DFT results

Within r²SCAN+D3(BJ), Al2SnSi3O11 in P1, #1 (remark: doubtful: the cell and its end members may not have kept one structure) is found to have an alloy formation enthalpy from the P-1 parent compounds Al2Si4O11 and Al2Sn4O11 of 55.36 meV per atom. Within HSE06, a Mo3N2(10-11) slab in R-3c, #167 (8.3 Å film) is found to have a calculated band-gap energy of 0.00 eV. An I-for-S substitution (site 3 of 8) in NbSn3S8 in P3m1, #156 (1 in 24) was studied in r²SCAN+D3(BJ), where its cell length a equals 3.618 Å, its lattice parameter c equals 24.23 Å, its average distance from the dopant site to its 3 nearest neighbors equals 3.006 Å and its relative change in volume per atom equals 3.004 %. Zn7HgSe2Te4S2 in P1, #1 was studied in PBEsol, where its electron band mass equals 0.08 m0. The (10-10) surface of Zr3IrGa5 in P-62m (23.0 Å film) was studied in r²SCAN, where its average DOS within approximately ±0.2 eV of the Fermi level equals 0.338 states/eV per atom. a D03 Ta3W(110) slab (6.9 Å film) was studied in r²SCAN+SOC, where its surface energy per unit area equals 2.83 J/m^2. Within PBEsol, Ag4Ni5 in C2/m, #12 is found to have a magnetization M of 0.25 μB/atom. C substituting for O (4-fold site) in high-pressure clinoenstatite (MgSiO3) in C2/c (8.33% C) was studied in r²SCAN, where its net spin magnetisation per cell equals 2 μB and its largest atomic spin magnetic moment equals 0.981 μB. An In-for-Hg substitution in Cu2HgGeS2Se2 in Fmm2, #42 (1 in 4) was studied in r²SCAN, where its energy of substitution equals -0.22 eV. Within HSE06, a (110) film of Co5Pt4 (about 11 Å thick ({100} on the underlying cubic axes), with Cu for the outermost Co) is found to have a magnetization M of 1.14 μB/atom. An Ag-for-Sn substitution in chalcopyrite zinc tin antimonide (1 in 8) was studied in SevenNet-l3i5 (machine-learned potential), where its energy of substitution equals 0.46 eV. Within GAM, a film, in (001) orientation, of Ir2O2F3 (about 11 Å thick (on the ordered crystal's own axes), with Cl for the outermost F) (remark: doubtful: the cells may be in different spin or electronic states, so their differences needn't come from the stated change) is found to have an average DOS within approximately ±0.2 eV of the Fermi level of 0.490 states/eV per atom. A neutral Te vacancy defect (site 5 of 5) in WMo3Se3Te5 in P1, #1 (24-atom cell) was studied in r²SCAN+rVV10, where its calculated ε(lowest unoccupied) − ε(highest occupied) equals 0.128 eV. Within HSE06, Au3VSe4 in P-43m, #215 is found to have an electron band mass of 1.25 m0. Within PBEsol, a Ta-for-Hf substitution in HfIrRhSn in I-4m2, #119 (1 in 8) is found to have an average DOS within approximately ±0.4 eV of the Fermi level of 0.490 states/eV per atom. A Sn-for-Mg substitution in magnesium oxide (1 in 16) was studied in optB88-vdW (remark: doubtful: it includes the strain energy of another functional's geometry), where its energy of substitution equals 6.29 eV.